CuKS2SeTh (Cmcm, orthorhombic) was studied in r2SCAN+rVV10, where its atomic volume equals 25.8 A^3/atom.
Sr2PdCu3Ga4 intermetallic (P-4m2, tetragonal) was studied in r2SCAN meta-GGA, where its atomic volume equals 19.0 A^3/atom.
La2In intermetallic (Cmcm, orthorhombic) was studied in r2SCAN meta-GGA, where its atomic volume equals 31.7 A^3/atom.
the thallium copper cadmium fluoride Tl3CuCd2F9 (C2/m, monoclinic) was studied in r2SCAN meta-GGA, where its atomic volume equals 16.0 A^3/atom.
Within r2SCAN meta-GGA, the zirconium aluminum carbide Zr3AlC (Pm-3m, cubic) is found to have an atomic volume of 18.4 A^3/atom.
Within r2SCAN meta-GGA, the sodium neptunium tantalum nitride Na3Np2TaN6 (C2/m, monoclinic) is found to have an atomic volume of 13.8 A^3/atom.
Within r2SCAN+rVV10, C11H16O2S5 (P21) is found to have an atomic volume of 10.6 A^3/atom.
Within r2SCAN meta-GGA, GeMnOSe (P21/c, monoclinic) is found to have an atomic volume of 19.0 A^3/atom.